Calculations on a Ga-for-Zn substitution in zinc metasilicate (ZnSiO3) (R3m) (sublattice concentration 1/7) with PBEsol yield a total magnetization of the cell of 1 Bohr magnetons and a largest local spin magnetic moment μ_spin of 0.048 Bohr magnetons.
Calculations on intermetallic Ta3Nb4Mo (Im-3m) with r2SCAN yield a density of 11.87 g cm⁻³, a mean nearest-neighbor separation of 2.842 Å, a lattice constant a of 6.563 Å, a Mo–neighbour distance averaged over the 8 closest atoms of 2.842 Å and a Nb–neighbour distance averaged over the 8 closest atoms of 2.842 Å.
With PBEsol, we obtain for a neutral V vacancy in TiVSi4 (C2/m) (36-atom cell, from the pure elements) (remark: doubtful: it relaxed to a cell whose proportions differ from the given one's by over 8%) a formation enthalpy of 1.49 eV.
Calculations on Pb substituting for In (site 2 of 2) in CdIn2Se4 (Fmm2) (1 in 8) with HSE06 (remark: doubtful: it includes the strain energy of another functional's geometry) yield a substitution energy E_sub of 1.60 eV.
With HSE12, we obtain for a thin film exposing the (100) face of potassium sodium vanadium oxide KNa2VO4 (thickness: approx. 14 Å, indexing: ordered cell, substitution: Se for outermost O) an ionization energy of 6.90 eV.
With SevenNet-l3i5 (machine-learned potential), we obtain for neutral Hf on the Sc site in intermetallic Sc2HfZn6 (P6/mmm) (27-atom host supercell, chemical potentials taken from the elemental phases) a formation enthalpy of 0.40 eV.
With AM05, we obtain for neutral Cd on the Zn site in magnesium cadmium zinc oxide MgCdZnO3 (C2/m) (36-atom host supercell, chemical potentials taken from the elemental phases) (remark: doubtful: it includes the strain energy of another functional's geometry) a formation enthalpy of 1.07 eV.
Calculations on a neutral O interstitial in tantalum tungsten nitride TaW4N5 (Cm) (supercell of 30 atoms) with LDA yield an electronic density of states near the Fermi level (within about 0.4 eV) of 0.382 states/eV per atom.
Calculations on silver orthotellurate (Ag6TeO6) (R-3) with HSE06 yield a theoretical E_g (direct) of 1.876 eV.
With r2SCAN+rVV10, we obtain for a Rh-for-Ti substitution in inverse perovskite Ti3InN (sublattice concentration 1/24) (remark: doubtful: the moment doesn't fit the electron count, so bands are partly filled on this k-mesh) a total magnetization of the cell of 2.844 Bohr magnetons and a largest local spin magnetic moment μ_spin of 0.503 Bohr magnetons.
With r2SCAN, we obtain for intermetallic FeCoNi5Pt (Immm) a volume per atom of 11.5 Å^3/atom.
With PBEsol, we obtain for a Co-for-Pt substitution in intermetallic VPt2Pd6 (Fmmm) (sublattice concentration 1/6) a substitution energy E_sub of 0.50 eV.
With rVV10, we obtain for a sheet of Hf3Ti2Se8Te2 (Cm) (1 layer) a work function of 5.23 eV.
With r2SCAN+D3(BJ), we obtain for a Sb-for-Os substitution in osmium(IV) chloride (OsCl4) (Cmmm) (sublattice concentration 1/6) a lattice constant a of 8.068 Å, a lattice constant b of 8.326 Å, a cell parameter along the c axis of 3.635 Å, a mean dopant–neighbour distance over the 6 closest atoms of 2.571 Å and a relative change in volume per atom of 3.088 %.
Calculations on a neutral Ni vacancy in intermetallic NiCu2 (P-3m1) (supercell of 27 atoms) with r2SCAN yield an electronic density of states near the Fermi level (within about 0.4 eV) of 0.615 states/eV per atom, a spin polarization around the Fermi energy of -40.46 % and a largest local spin magnetic moment μ_spin of 0.575 Bohr magnetons.
Calculations on Ta substituting for Nb (site 2 of 3) in Nb3WSeTe7 (Cm) (1 in 9) with BEEF-vdW yield an electronic density of states near the Fermi level (within about 0.4 eV) of 0.645 states/eV per atom.
With PET-OMAD-S (machine-learned potential), we obtain for Rb2Li2ZnCdSe4 (C222) a bulk modulus B of 25 GPa.
Calculations on neutral Zr on the Pd site in intermetallic Zr4CoPd (P4/mcc) (24-atom host supercell, chemical potentials taken from the elemental phases) with r2SCAN yield a formation enthalpy of 2.50 eV.
With PBEsol, we obtain for the (11-20) surface of HgZn2S2Se (P3m1) (6.0 Å film) an ionization energy of 5.75 eV.
With HSE06, we obtain for a neutral Se vacancy (site 3 of 3) in barium selenide Ba2Se3 (Cmc21) (supercell of 30 atoms) a theoretical largest spacing between adjacent energy levels near the Fermi level of 2.349 eV and a theoretical energy gap between occupied and unoccupied states of 2.349 eV.
With r2SCAN, we obtain for the (11-20) surface of hafnium titanium niobium nitride Hf2TiNbN4 (R3m) (7.8 Å slab) a mean nearest-neighbor separation of 2.077 Å, a film thickness t from the outermost nuclear positions of 6.540 Å and a shortest nearest-neighbor distance of 1.957 Å.
Calculations on Ge substituting for Ga (next to 3 As and 1 Te) in Ga5As3Te3 (Pmm2) (1 in 15) with PBEsol+D3(BJ) yield an electronic density of states near the Fermi level (within about 0.4 eV) of 0.154 states/eV per atom.
With PBEsol, we obtain for intermetallic Pd6InBi2 (P-62m) a lowest optical-branch frequency at the BZ center (negative for an imaginary mode) of 37.98 1/cm.
With PBEsol, we obtain for AgBGeO4 (I-4) a lowest optical-branch frequency at the BZ center (negative for an imaginary mode) of 97.04 1/cm.
With PBEsol, we obtain for a Sc-for-Ca substitution in SrCaNI (R3m) (sublattice concentration 1/7) a theoretical largest spacing between adjacent energy levels near the Fermi level of 1.974 eV and a theoretical energy gap between occupied and unoccupied states of 0.000 eV.
Calculations on intermetallic Pt3Ni7 (C2/m) with PBEsol (remark: without LO-TO splitting) yield an ω_max(Γ) of 264 1/cm.
Calculations on a (11-20)-oriented SrCaNF surface (R3m) (7.2 Å slab) with HSE06 yield a CBM depth below vacuum of 1.49 eV.
Calculations on intermetallic Ti2Co (I4/mmm) with r2SCAN yield an electronic density of states near the Fermi level (within about 0.2 eV) of 0.736 states/eV per atom, a Fermi-surface average of v_F of 3.541 10⁵ m/s, a spin polarization around the Fermi energy of -0.13 % and a largest local spin magnetic moment μ_spin of 1.115 Bohr magnetons.
Calculations on a Sb-for-Te substitution (next to 4 Hg) in cadmium mercury telluride CdHg4Te5 (I-4) (sublattice concentration 1/15) with HSE06 yield a theoretical energy gap between occupied and unoccupied states of 0.000 eV.
With rVV10, we obtain for Li substituting for Cu in CuAs2Se (P3m1) (1 in 9) a lattice constant a of 3.836 Å, a cell parameter along the c axis of 7.038 Å, a mean dopant–neighbour distance over the 4 closest atoms of 2.468 Å and a relative change in volume per atom of 0.034 %.
Calculations on intermetallic ZrMn3In6 (Pm) with PET-OMat-S (machine-learned potential) yield a G_VRH of 26.64 GPa, a VRH-averaged elastic modulus E of 69.31 GPa, a highest phonon frequency at q = 0 for the cell used in the calculation of 182.9 1/cm, an energy of mixing ΔE_mix (reference states: Mn2In3 and Zr2In3, both in space group P4/m) of 5.341 meV atom⁻¹, a Poisson's ratio (Hill) of 0.301 and a longitudinal wave velocity of the polycrystalline aggregate of 3.489 km s⁻¹.
Calculations on the (100) surface of LaMn2GeSi (I4mm) (6.0 Å film) with r2SCAN yield a total magnetic moment per atom of 1.58 μ_B/atom.